2H-WS2 in P63/mmc, Cu on W's site by hybrid DFT (HSE06) (remark: this method missed its lab check) -> most positive stable charge state 0.00 e
a-InGaZnO₄ (low density, 4.75 g/cc), H atom (of a hydroxyl; nearest O at 0.992 and 1.73 Å; its O has Zn at 1.90 Å (which has 4 O), In at 2.12 Å (5 O)) at interstitial H (charge -1; as a hydroxyl; nearest metals Zn at 2.5 Å, In at 2.7 Å, In at 2.7 Å, Ga at 2.9 Å and Ga at 3.6 Å) by LAK on r²SCAN geometries (remark: such values missed their lab check, which had only other elements; a learned potential made the glass; it may ionize in a larger cell; metals trap two of the electrons, and in HSE06 such forms are almost never as stable as charge +1) -> ²H quadrupole coupling constant C_Q 0.210 MHz, quadrupolar asymmetry parameter ηQ 0.11
amorphous In-Zn oxide (In:Zn = 1:1), Zn atom (bonded to 4 O; to 5 O without the defect; 2.03 Å from the defect) at interstitial H (charge -1; as a hydroxyl; nearest metals Zn at 2.0 Å, In at 2.4 Å, In at 2.7 Å, In at 2.7 Å and In at 3.0 Å) by DFT (r2SCAN) (remark: such values missed their lab check; a learned potential made the glass; metals trap two of the electrons, and in HSE06 such forms are almost never as stable as charge +1) -> ⁶⁷Zn quadrupole coupling C_Q (eQV_zz/h) 26.3 MHz, quadrupolar asymmetry parameter ηQ 0.63
the aqueous conversion of [MoO2(C3H5O3)(OH)(H2O)] (distorted octahedral, singlet, ligand bound by 1 alcohol O and 1 carboxyl O, protonated at carboxyl O) to [MoO(C3H4O3)(OH)2(H2O)] (octahedral, singlet, ligand bound by 1 alcohol O and 1 carboxyl O), balanced by liquid water; ligand, in any protonation state: L-lactate by r²SCAN-D4/SMD//B3LYP-D4 with no outer waters (remark: not checked against measurements) -> ΔG° at 25 °C 1.8 kJ/mol
AlN (wurtzite), Dy content 8.33% of cation sites, zero stress, single Al₄₄Dy₄N₄₈ SQS, homogeneous polarization switching via the nonpolar h-BN-like phase by r²SCAN+rVV10 (remark: this method missed its lab check; real films switch at far lower fields) -> homogeneous-switching coercive field from the path's steepest slope, forward 29.2 MV/cm, intrinsic coercive field from the maximum slope of the switching path, backward 29.1 MV/cm
hydroxylated m-ZrO₂(-111) slab carrying 4.5 bridging OH per nm², reaction O-H* + SiMe2(NMe2)2 → O-SiMe2(NMe2)* + HNMe2 (SiMe2(NMe2)2 = bis(dimethylamino)dimethylsilane), 10 Pa gas pressure, 1.33 nm² cell by transition-state theory on rev-vdW-DF2//r²SCAN+rVV10 (remark: this method missed its lab check on sticking probabilities; includes a rearrangement of the surface) -> log10 of net reaction events per site per second at 150 °C, disregarding competing reactions 0.2, log10 of net reaction events per site per second at 250 °C, disregarding competing reactions -0.5, log10 of net reaction events per site per second at 350 °C, disregarding competing reactions -0.9, log10 of net reaction events per site per second at 450 °C, disregarding competing reactions -1.2
the gas-phase reaction [ZnCl(NMe2)]2 → 2 ZnCl(NMe2) by a collision-limit estimate on r²SCAN-D4//PBE0-D3(BJ) (remark: not checked against measurements) -> upper limit of log10 k∞ (k∞ in s⁻¹) at 200 °C 0.7, upper limit of log10 k∞ (k∞ in s⁻¹) at 300 °C 4.0, upper limit of log10 k∞ (k∞ in s⁻¹) at 400 °C 6.2
gas-phase reaction Y(NHMe)3 → Y(NHMe)2 + NHMe by CCSD(T)//PBE0-D3(BJ) (remark: not checked against measurements) -> bond dissociation enthalpy (BDE) at 298 K 369.5 kJ/mol